DFT results

- rhombohedral Al2B2P3Sb in R3m: DFT (r2SCAN) theoretical density 3.421 g/cm^3, mean nearest-neighbour (NN) spacing 2.158 angstrom, length of lattice vector a 3.277 angstrom, c 45.46 angstrom, average nearest-neighbor distance at the 4-coordinate B site 2.033 angstrom
- cubic magnesium scandium carbide (Mg2Sc6C) in Fm-3m: DFT (r2SCAN) theoretical density 2.776 g/cm^3, mean nearest-neighbour (NN) spacing 2.482 angstrom, length of lattice vector a 9.247 angstrom, average nearest-neighbor distance at the 6-coordinate C site 2.257 angstrom
- KNa2Au3SbP in R3m: hybrid DFT (HSE06) theoretical density 6.739 g/cm^3, mean nearest-neighbour (NN) spacing 2.757 angstrom, length of lattice vector a 5.946 angstrom, c 20.01 angstrom, average nearest-neighbor distance at the 3-coordinate P site 2.400 angstrom
- orthorhombic copper zinc chloride (CuZnCl3) in Cmc2_1: rVV10 theoretical density 3.516 g/cm^3, mean nearest-neighbour (NN) spacing 2.295 angstrom, length of lattice vector a 3.679 angstrom, b-axis length 19.75 angstrom, c 6.117 angstrom, average nearest-neighbor distance at the 5-coordinate Cu site 2.550 angstrom